First-principles data

[r2SCAN+rVV10] porous organosilicate glass (SiCOH) with two methyl groups to three Si (modelled as Si27C18O45H54), one Ne atom, at one cell's bottleneck, centred 2.89 Å from the nearest atom of the undisturbed glass, closest contact Ne to O 2.94 Å, at the transition state (remark: the glass is a bond-switching model; a lower path may be missing): highest harmonic vibrational wavenumber of the guest in the rigid glass = 60 cm⁻¹
[rev-vdW-DF2//r2SCAN+rVV10] SiMe2(NMe2)2 adsorbed on bare monoclinic WO3(001), coverage 0.92 per nm², intact (remark: not checked against measurements; the gap nearly closes, so it's sensitive to the cell and method): adsorption energy, negative when adsorption is favourable = -1.06 eV
[PBE0-D3(BJ) on r2SCAN+rVV10 geometries] BPSG dielectric containing three boron and two phosphorus atoms per 14 silicon atoms (represented by Si₂₈B₆P₄O₇₅), reaction P-O + H2 → P-H + H-O of one molecule with one P-O bond, at one 1.58 Å bond picked for a low transition state, with the attacked P bonded to 4 O, and the leaving O to 1 P and 1 Si at an angle of 122° to the bond (remark: the glass is a bond-switching model; the highest of 3 saddles; the H passes by way of another atom; a higher saddle may lie on the way): calculated band gap Eg at Γ for the transition structure = 7.54 eV
[PBEsol] single Rh adatom at an Ru-substituted A-type step of Rh(111), with every second edge atom replaced by Ru (remark: the added element's arrangement is assumed): ΔE(terrace → step foot) = -1.342 eV
[rev-vdW-DF2//r2SCAN+rVV10] bare tungsten(110), reaction [C2H3O2]* + MoOCl4 → Cl* + [C2H3O2]MoOCl3* at a full inhibitor layer of acetic acid (bound by AcOH → C2H3O2* + ½ H2; 7.4 per nm²), 1.48 nm² cell (remark: not checked against measurements; from a constrained structure, not a true saddle; its electronic state is in doubt): ETS relative to the separated reactants = 2.47 eV
[PBEsol] CaF2-type NiSi₂, point defect Rh_Ni (remark: not checked against measurements): one third of the trace of the isotropic elastic dipole tensor, Tr(P)/3 (positive if the defect expands the lattice) = 4.7 eV
[r2SCAN+rVV10] tetragonal (P42/nmc) HfO2 with Lu on 12.5% of the cation sites and Nb on 12.5% of the cation sites, stress-free, one quasi-random Hf24Lu4Nb4O64 cell (remark: not checked against measurements): ⟨ε∞⟩ = 4.85
[ωB97M-V/SMD//B3LYP-D4] Si nitride Si-N bond cleavage by NH₂O⁻ (Si(OH)₃-N(SiH₃)₂ cluster, aqueous phase), 3 further explicit waters, etchant at 1 mol/L, associative path (remark: this method missed its lab check): electronic energy of the pre-reaction complex with respect to the separated reactants = -97.1 kJ mol⁻¹, TS1 electronic energy relative to the free reactants (Si-O bond forms) = -64.7 kJ mol⁻¹, electronic energy of the adduct intermediate relative to the separated reactants = -86.5 kJ mol⁻¹, electronic energy of the silicon–nitrogen bond cleavage transition state (TS2) referenced to the infinitely separated reactants = -34.6 kJ mol⁻¹, electronic energy change from the isolated reactants to the product complex = -104.4 kJ mol⁻¹
[r2SCAN+rVV10] amorphous Al₂O₃ film surface with an areal OH density of 7.2/nm², inhibitor layer of ethanol (bound by EtOH + OH* → C2H5O* + H2O), 1.11 nm² cell, 0.9 molecules per nm² (remark: one patch of a glass that a learned potential made; the slab has a lower form): θ_vdW = 0.17, largest opening diameter = 9.8 Å, mean z_top of the molecules above the surface = 1.9 Å
[RPBE//rev-vdW-DF2] step in which adsorbed CH₂C and adsorbed O react to give adsorbed CHC and adsorbed OH on Cu(111): transition-state energy relative to the separately adsorbed reactants = 0.83 eV
[ωB97M(2)//PBE0-D3(BJ)] gas-phase reaction COF2 → CF2 + O (remark: not checked against measurements): BDE_298 = 658.9 kJ mol⁻¹
[r2SCAN] tetragonal P42/nmc Hf₀.₅Zr₀.₅O₂ co-doped with Gd on 3.12% of cation sites and F on 1.56% of anion sites, stress-free, one quasi-random Zr16Hf15GdO63F cell (remark: the same calculation in r2SCAN+rVV10 missed its lab check; functionals disagree widely): average clamped static dielectric constant = 88.9, ε_min^S (static, smallest principal value) = 18.3, intermediate principal static κ at fixed strain = 121.7, largest principal static dielectric constant at fixed strain = 126.7